Computed values

N<sub>3</sub>Sc<sub>2</sub>Y (P-3m1), +1% axial strain in the [0001] direction | PET-OMat-S+D3(BJ) (machine-learned potential) | lowest optical phonon at the zone centre (negative if imaginary) 148.3 cm⁻¹
La2Pb (P63/mmc) | DFT (r2SCAN) | lowest optical phonon at the zone centre (negative if imaginary) -73.53 cm⁻¹
ordered InP<sub>0.5</sub>As<sub>0.25</sub>Sb<sub>0.25</sub> (Cm) | GFN1-xTB (tight binding) | lowest optical phonon at the zone centre (negative if imaginary) -30.86 cm⁻¹
Si<sub>2</sub>Tc<sub>2</sub>Th (I4/mmm) | SevenNet-l3i5 (machine-learned potential) | lowest optical phonon at the zone centre (negative if imaginary) 56.84 cm⁻¹
ordered RbTa<sub>0.5</sub>Nb<sub>0.5</sub>O<sub>3</sub> (Pm) | MACE-MPA-0 (machine-learned potential) (remark: doubtful: it relaxed to a cell whose proportions differ from the given one's by over 8%) | lowest optical phonon at the zone centre (negative if imaginary) -60.97 cm⁻¹
ordered Sc<sub>0.5</sub>In<sub>0.5</sub>N (Pm) | PET-OMat-S (machine-learned potential) | lowest optical phonon at the zone centre (negative if imaginary) 102.9 cm⁻¹
La2O2Se (P-3m1) | DFT-PBE | lowest optical phonon at the zone centre (negative if imaginary) 97.91 cm⁻¹
Mn2Fe3Co3 (Pmm2) | MACE-MPA-0 (machine-learned potential) | lowest optical phonon at the zone centre (negative if imaginary) 74.20 cm⁻¹
LuPtCu4 (F-43m) | PET-OMat-S (machine-learned potential) | lowest optical phonon at the zone centre (negative if imaginary) 80.85 cm⁻¹
ordered CaS<sub>0.5</sub>Se<sub>0.5</sub> (P-6m2) | DFT-PBE | lowest optical phonon at the zone centre (negative if imaginary) 99.58 cm⁻¹ | mean electronic relative permittivity 4.175
ordered Cd<sub>0.375</sub>Mg<sub>0.625</sub>S (P3m1) | PET-MAD-S 1.6 (machine-learned potential) | lowest optical phonon at the zone centre (negative if imaginary) 24.58 cm⁻¹
hexagonal CdSe, +1% axial strain in the [0001] direction | DFT-PBE | lowest optical phonon at the zone centre (negative if imaginary) 34.66 cm⁻¹
Tl3ZnCl5 (I4/mcm) | PET-OMat-S (machine-learned potential) | lowest optical phonon at the zone centre (negative if imaginary) -40.01 cm⁻¹
Ba<sub>4</sub>Sb<sub>3</sub> (I-43d) | DFT-PBEsol | lowest optical phonon at the zone centre (negative if imaginary) 45.11 cm⁻¹
BN, 2D sheet, under an in-plane biaxial strain of +2% | DFT (LDA) | lowest optical phonon at the zone centre (negative if imaginary) 831.4 cm⁻¹
Mo2Se3Te (P-3m1) | PBE+D3(BJ) | lowest optical phonon at the zone centre (negative if imaginary) 19.19 cm⁻¹
BaLu2Hf (P-6m2) | PET-MAD-S 1.6 (machine-learned potential) | lowest optical phonon at the zone centre (negative if imaginary) 12.78 cm⁻¹
MgS<sub>2</sub>Sr (R-3m), uniaxial [11-20] strain of +2%, laterally clamped | PET-MAD-S 1.6 (machine-learned potential) | lowest optical phonon at the zone centre (negative if imaginary) 126.1 cm⁻¹
Eu3PBi (P-6m2) | PET-OMat-S (machine-learned potential) | lowest optical phonon at the zone centre (negative if imaginary) 33.21 cm⁻¹
delta-AlHO<sub>2</sub> (Pmn2<sub>1</sub>) | DFT (r2SCAN) | lowest optical phonon at the zone centre (negative if imaginary) 286.5 cm⁻¹ | mean electronic relative permittivity 3.009 | long-wavelength refractive index (mean over directions) 1.735; vs lab value: AlHO2 (boehmite, Cmcm): refractive index = 1.64 (at 589 nm, single listed index)
CHf<sub>3</sub>N<sub>3</sub>V (I4mm) | MACE-MPA-0 (machine-learned potential) | lowest optical phonon at the zone centre (negative if imaginary) 128.0 cm⁻¹
AsClFe (Pmn2<sub>1</sub>), under 7.5 GPa pressure | DFT-PBEsol | lowest optical phonon at the zone centre (negative if imaginary) 149.0 cm⁻¹
Li<sub>2</sub>PbSnTe<sub>4</sub> (I-4) | PET-OMAD-S (machine-learned potential) | lowest optical phonon at the zone centre (negative if imaginary) 20.90 cm⁻¹
Al<sub>4</sub>NiPt (I422) | EAM (force field) | lowest optical phonon at the zone centre (negative if imaginary) 51.52 cm⁻¹
Hg<sub>3</sub>Sb (Pmm2), using the Ag<sub>3</sub>Sb cell parameters | DFT-PBEsol | lowest optical phonon at the zone centre (negative if imaginary) 41.13 cm⁻¹
ordered GaTe<sub>0.5</sub>Se<sub>0.25</sub>S<sub>0.25</sub> (P3m1), +2.4% (0001) biaxial strain | PBE+D3(BJ) | lowest optical phonon at the zone centre (negative if imaginary) 21.91 cm⁻¹
AsPSe<sub>3</sub> (C2/m) | r2SCAN+rVV10 | lowest optical phonon at the zone centre (negative if imaginary) 19.79 cm⁻¹
Ge<sub>6</sub>S<sub>3</sub>SeTe<sub>2</sub> (C2/m) | PET-MAD-S 1.6 (machine-learned potential) | lowest optical phonon at the zone centre (negative if imaginary) -143.6 cm⁻¹
B2 AlNi, -1% axial strain in the [111] direction | DFT-PBE | lowest optical phonon at the zone centre (negative if imaginary) 288.3 cm⁻¹
ordered MgZr<sub>0.5</sub>Ti<sub>0.5</sub>O<sub>3</sub> (P4/mmm) | DFT-PBEsol | lowest optical phonon at the zone centre (negative if imaginary) -302.1 cm⁻¹
trigonal Te, (0001) in-plane biaxial strain of +2%, no out-of-plane cell relaxation | DFT-PBE | lowest optical phonon at the zone centre (negative if imaginary) 78.79 cm⁻¹
γ-N<sub>4</sub>Si<sub>3</sub>, +1% (001) biaxial strain | DFT-PBE | lowest optical phonon at the zone centre (negative if imaginary) 291.8 cm⁻¹ | mean electronic relative permittivity 5.339 | long-wavelength refractive index (mean over directions) 2.311 | birefringence (extraordinary less ordinary index) -0.016; vs lab value: unstrained N4Si3 (amorphous): electronic permittivity = 3.8, refractive index = 2.02 (at 633 nm)